Calculated properties

* Ho6OsO12 (R-3): Meep, on r2SCAN with the gap of HSE06 wire-grid PER at 193 nm 3.7 dB, wire-grid transmittance T at λ = 193 nm 78 %
* AsTeS₃ (P2₁/m, monoclinic), gap: HSE06, wavelength: 193, period: 100, width: 30, height: 150: Meep, on r2SCAN wire-grid PER at 193 nm 11.0 dB, wire-grid transmittance T at λ = 193 nm 24 %
* antifluorite Rh₂As: Meep, on r2SCAN wire-grid PER at 193 nm 12.1 dB, wire-grid transmittance T at λ = 193 nm 24 %
* BeSnSb2 (I-42d): Meep, on r2SCAN+rVV10 with the gap of HSE06 wire-grid PER at 193 nm 14.9 dB, wire-grid transmittance T at λ = 193 nm 32 %
* CaIrGa (Pnma, orthorhombic): Meep, on r2SCAN wire-grid PER at 193 nm 14.3 dB, wire-grid transmittance T at λ = 193 nm 25 %
* ullmannite-type PdSbS (P2₁3, cubic), gap: HSE06, wavelength: 193, period: 100, width: 30, height: 150: Meep, on PBEsol wire-grid PER at 193 nm 22.3 dB, wire-grid transmittance T at λ = 193 nm 28 %
* LaMg₄Tl₂ (P4₂/mnm, tetragonal): Meep, on r2SCAN wire-grid PER at 193 nm 2.4 dB, wire-grid transmittance T at λ = 193 nm 26 %